First-principles data

[r2SCAN on HSE06 geometries] wurtzite AlN, Y_Al-O_N pair, charge 0, spin 1/2, about C1 symmetry, nucleus: Al with 4 N at 1.87 to 1.90 Å, 3.09 Å from the atom with the most spin (remark: this charge is never the stable one; the isotropic part lacks core polarization): isotropic ²⁷Al hyperfine coupling a = 32.1 MHz, axial ²⁷Al hyperfine coupling b (A∥ = a + 2b) = 1.40 MHz